Calculated properties

dissociation of adsorbed cyclo[C(CH2CH3)CH2CH2CH2CHCH] into cyclo[C(CH2CH3)CH2CH2CHCHCH]* and H* on Ru(0001) | harmonic transition-state theory on rev-vdW-DF2 (remark: this method missed its lab check on barriers) | log10 of the rate constant of the forward reaction in s⁻¹ at 200 °C 8.4 | log10 of the rate constant of the forward reaction in s⁻¹ at 300 °C 9.3 | log10 of the rate constant of the forward reaction in s⁻¹ at 400 °C 10.0 | common logarithm of the rate constant of the back reaction in s⁻¹ per site, at 300 °C and unit coverages 5.3
the reaction MoO2(acac)2* → MoO2(CH3C(O)CC(CH3)O)(acac)* + H* on Mo(110) precovered with 9.1 H per nm², 1.75 nm² cell, acac: acetylacetonate | harmonic transition-state theory on rev-vdW-DF2 (remark: this method missed its lab check on clean surfaces' barriers; may be too fast, as any rise to the separated fragments isn't counted) | log10 of the rate constant of the forward reaction in s⁻¹ at 200 °C 8.7 | log10 of the rate constant of the forward reaction in s⁻¹ at 300 °C 9.4 | log10 of the rate constant of the forward reaction in s⁻¹ at 400 °C 9.9 | log10 γ (reaction probability per gas-phase collision with the surface, no blocking by the layer, 300 °C) 0.0